hexagonal Zr₂W₃N₅ (P-6m2), on the lattice of Ti2W3N5
functional: SCAN
density of states within about 0.2 eV of the Fermi level: 0.254 states/eV per atom

TaMoRu4Rh2 (P4/mmm)
functional: HSE06
density of states within about 0.2 eV of the Fermi level: 0.657 states/eV per atom

CaZn2Si2 (I4/mmm)
functional: SCAN
density of states within about 0.2 eV of the Fermi level: 0.171 states/eV per atom

orthorhombic WMoO₄ (Imm2)
functional: optB86b-vdW
density of states within about 0.2 eV of the Fermi level: 0.471 states/eV per atom

epsilon-Ag₃Sn, -0.75% uniaxial strain along [010]
functional: HSE06
remark: doubtful
density of states within about 0.2 eV of the Fermi level: 0.215 states/eV per atom

monoclinic Ag₅Sn (C2)
functional: HSE06
remark: doubtful: this method may have relaxed the cell to another structure than the given one
density of states within about 0.2 eV of the Fermi level: 0.226 states/eV per atom

hexagonal MoPdGe (P-62m)
functional: HISS
density of states within about 0.2 eV of the Fermi level: 0.378 states/eV per atom

InAl3N2P2 (Cm), on the lattice of InAl3N2As2
functional: optB88-vdW
density of states within about 0.2 eV of the Fermi level: 0.061 states/eV per atom

cubic V₆WSi (Pm-3)
functional: r²SCAN+SOC
density of states within about 0.2 eV of the Fermi level: 0.754 states/eV per atom

trigonal BaSi₂ (P-3m1), +0.75% biaxial strain in the (0001) plane
functional: rMS-RPBEl
density of states within about 0.2 eV of the Fermi level: 0.274 states/eV per atom
mean Fermi velocity: 5.610 10⁵ m/s
energy relative to the unstrained cell: 1.169 meV/atom
mean in-plane stress, positive in tension: 0.993 GPa

orthorhombic WSi₃C₄ (Amm2), -4.5% biaxial strain in the (001) plane, other dimensions held
functional: rSCAN
density of states within about 0.2 eV of the Fermi level: 0.207 states/eV per atom

tetragonal SrNiZnAl₂ (I4mm), on the lattice of SrPtZnAl2
functional: SCAN
density of states within about 0.2 eV of the Fermi level: 0.597 states/eV per atom

HfGe2 (P6222)
functional: HSE06
density of states within about 0.2 eV of the Fermi level: 0.301 states/eV per atom

Mg2Cu (P63/mmc), on the lattice of Mg2Pd
functional: LDA
density of states within about 0.2 eV of the Fermi level: 0.307 states/eV per atom

hexagonal ZrNi₂Zn₃ (P6/mmm)
functional: r²SCAN+rVV10
density of states within about 0.2 eV of the Fermi level: 0.648 states/eV per atom

trigonal W₃SSe₅ (P3m1), on the lattice of Zr3SSe5
functional: r²SCAN+rVV10
density of states within about 0.2 eV of the Fermi level: 0.624 states/eV per atom